First-principles data

| Crystal | Space group | Case | Theory | Remark | Theoretical energy gap [eV] |
|---|---|---|---|---|---|
| CoPt$_{2}$Cu | P4/mmm, no. 123 | (110)-oriented surface, d$_{slab}$ = 7.6 Å | r2SCAN | - | 0.0 |
| Pb$_{3}$SeTe$_{2}$ | P4/nmm, no. 129 | (001)-oriented surface, d$_{slab}$ = 18.8 Å | HSE06 | - | 1.1 |
| Ti$_{3}$PN | Cmcm, no. 63 | (110)-oriented surface, d$_{slab}$ = 6.0 Å | HSE06 | - | 0.0 |
| Ba$_{3}$Ga$_{2}$Ge$_{2}$ | Immm, no. 71 | - | r2SCAN+SOC | - | 0.0 |
| TiPt$_{2}$Al | P4/mmm, no. 123 | - | PBEsol | - | 0.0 |
| Cs2TlAs | Amm2 | (010) surface, 5.6 Å film | HSE06 | - | 0.9 |
| ordered ZnSi$_{0.5}$Ge$_{0.5}$P$_{2}$ | I-4, no. 82 | - | HSE12s | - | 2.0 |
| CdGa$_{2}$HfO$_{6}$ | P-3m1, no. 164 | (11-20)-oriented surface, d$_{slab}$ = 5.1 Å | HISS | - | 4.4 |
| In$_{2}$GeO | Fdd2, no. 43 | - | optB88-vdW | - | 0.0 |
| Fr$_{2}$TeS$_{2}$ | Cmc2$_{1}$, no. 36 | (110)-oriented surface, d$_{slab}$ = 12.8 Å | TASK | - | 2.4 |
| MgHg$_{2}$Te$_{3}$ | Imm2, no. 44 | (010)-oriented surface, d$_{slab}$ = 13.8 Å | HSE06 | - | 1.5 |
| KRh$_{2}$As$_{2}$ | I4/mmm, no. 139 | (100)-oriented surface, d$_{slab}$ = 7.9 Å | MS0 | - | 0.0 |
| CdZn3S3Se | Cm | (010) surface, 3.9 Å film | HSE06 | - | 3.8 |
| TaNb$_{2}$Si$_{2}$ | P4/mbm, no. 127 | (100)-oriented surface, d$_{slab}$ = 13.4 Å | HSE12 | - | 0.0 |
| Y$_{2}$NiZn | - | slab cut parallel to the (110) plane, ≈10 Å thick, Y → Cu substitution at the outermost Y sites | HSE12 | - | 0.0 |
| InGa$_{2}$P$_{2}$Sb | Cm, no. 8 | (010)-oriented surface, d$_{slab}$ = 8.2 Å | sX-LDA | - | 1.4 |
| MgLaIrGe2 | I-4m2 | (100) surface, 8.3 Å film | HSE06 | - | 0.0 |
| SbAsO$_{3}$ | P2$_{1}$/c, no. 14 | nanosheet, 1 monolayer | LDA | - | 4.0 |
| Zr$_{2}$Co$_{2}$Sn | - | slab cut parallel to the (100) plane, ca. 11 Å thick, in the ordered crystal's own setting, outermost Co sites occupied by Ir | HSE06 | - | 0.0 |
| TaVSi | Pnma | (001) surface, 11.8 Å film | r2SCAN | - | 0.0 |
| ordered LaAs$_{0.6}$P$_{0.2}$Sb$_{0.2}$ | Cm, no. 8 | - | r2SCAN | - | 0.0 |
| TaAg$_{2}$ | P6/mmm, no. 191 | - | SOGGA | - | 0.0 |
| Mg$_{2}$Ru$_{2}$P | P4/mbm, no. 127 | (100)-oriented surface, d$_{slab}$ = 12.0 Å | HSE06 | - | 0.0 |
| ordered CsCuS$_{0.5}$Se$_{0.5}$ | Amm2, no. 38 | (010)-oriented surface, d$_{slab}$ = 8.0 Å | HSE06 | - | 1.3 |
| MoPt$_{2}$Cu | P4/mmm, no. 123 | (110)-oriented surface, d$_{slab}$ = 7.8 Å | LDA | - | 0.0 |
| Zr$_{3}$PdAu$_{2}$Zn$_{3}$ | P-62m, no. 189 | - | PBEsol | - | 0.0 |
| InBi$_{3}$Te$_{4}$ | I4/mmm, no. 139 | - | r2SCAN+D4 | - | 0.0 |
| HfSiC$_{2}$ | Pmc2$_{1}$, no. 26 | - | evGW0@r2SCAN | - | 0.7 |
| Pt$_{5}$In | - | slab cut parallel to the (010) plane, approximately 8 Å thick, {110} in cubic notation | HSE06 | - | 0.0 |
| Sr3AsBi | Pmmn | (100) surface, 7.2 Å film | r2SCAN+SOC | doubtful: the gap is so narrow that the bands may be crossed or inverted | 0.1 |
| WCuAl | P3$_{1}$12, no. 151 | (0001)-oriented surface, d$_{slab}$ = 8.5 Å | r2SCAN | - | 0.0 |
| SnTe3 | P4/mmm | (110) surface, 12.6 Å film | HSE06 | - | 0.0 |